Calculated properties

Calculations on P substituting for S (P_S) (2-fold site) in SrB2S4 (R-3) (substitution level 1/24) with hybrid DFT (HSE06) yield a calculated largest eigenvalue gap in the neighborhood of the Fermi level of 1.688 eV, a calculated ε(lowest unoccupied) − ε(highest occupied) of 1.379 eV, a total spin moment per cell of 1 Bohr magnetons and a maximum site-projected spin moment of 0.295 Bohr magnetons.
With hybrid DFT (HSE06), we obtain for a neutral Te-site vacancy (V_Te) (site 4 of 5) in Mg2Cd4SeTe5 (Pmm2) (periodic cell with 24 atoms) a calculated largest eigenvalue gap in the neighborhood of the Fermi level of 1.752 eV and a calculated ε(lowest unoccupied) − ε(highest occupied) of 1.752 eV.